First-principles data

Within revTPSS, orthorhombic LaYAl$_{2}$O$_{6}$ [Imm2] (remark: doubtful) is found to have a direction-averaged hole mass m$_{h}$ (harmonic mean) of 1.603 mₑ. KAgCl2 [Cm] was studied in PBEsol (remark: doubtful), where its direction-averaged hole mass m$_{h}$ (harmonic mean) equals 1.332 mₑ. Within PBEsol, tetragonal Sr$_{8}$Sb$_{4}$OH$_{2}$ [I4/mmm] is found to have a formation energy per atom of -1.25 eV per atom. monoclinic MoV$_{3}$O$_{8}$ [C2/m] (-1.5% biaxial strain in the (001) plane) was studied in SevenNet-l3i5 (machine-learned potential), where its ΔE vs. the undeformed cell equals 3.084 meV/atom and its average in-plane stress (tensile positive) equals -3.002 GPa. Within PBE, rhombohedral PbCdSe$_{2}$ [R-3m] (+3% biaxial strain in the (0001) plane) is found to have a direction-averaged hole mass m$_{h}$ (harmonic mean) of 0.297 mₑ, a ΔE vs. the undeformed cell of 11.44 meV/atom and an average in-plane stress (tensile positive) of 2.229 GPa. A freestanding sheet of InGaS$_{2}$ (on the lattice of InGaSe2) was studied in HSE06, where its computed minimum direct energy gap equals 1.962 eV. Ba2BiTaO6 [Amm2] was studied in MACE-MPA-0 (machine-learned potential), where its formation energy per atom equals -2.61 eV per atom. Within rSCAN, hexagonal Cr$_{2}$W$_{3}$N$_{5}$ [P-6m2] (remark: doubtful) is found to have a spin polarisation of the electronic states near the Fermi level of 39.80 % and a maximum local spin moment of 1.722 Bohr magnetons. Within PBEsol, YFe5 [P6/mmm] (-3% biaxial strain in the (0001) plane) is found to have a net magnetic moment μ of 1.41 μB per atom. cubic Ba$_{2}$ZrPbO$_{6}$ [Fm-3m] (-2% biaxial strain in the (001) plane) was studied in PBEsol, where its atomic volume equals 14.8 Å^3/atom. P4As [I4/mmm] was studied in LAK, where its average DOS within approximately ±0.2 eV of the Fermi level equals 0.332 states/eV per atom. Within AM05, rhombohedral MnZrO$_{3}$ [R-3] (remark: doubtful) is found to have a direction-averaged hole mass m$_{h}$ (harmonic mean) of 3.463 mₑ. monoclinic CrMoO$_{6}$ [P2$_{1}$/m] (-2.25% biaxial strain in the (001) plane) was studied in rev-vdW-DF2, where its ΔE vs. the undeformed cell equals 5.234 meV/atom and its average in-plane stress (tensile positive) equals -2.952 GPa. zinc-blende GaSb [F-43m] was studied in r2SCAN, where its atomic volume equals 28.8 Å^3/atom. orthorhombic TiMoCo [Ima2] (+1.2% biaxial strain in the (100) plane) was studied in PBEsol, where its largest Mo–ligand distance in the first coordination shell equals 3.163 Å and its lattice strain Δd/d$_{0}$ of the (100) planes equals -1.007 %. Within GLLB-SC, Al4GaInN6 [P3m1, No. 156] (under biaxial strain of +1.5% in the (0001) plane, other dimensions fixed) is found to have a computed minimum direct energy gap of 2.709 eV.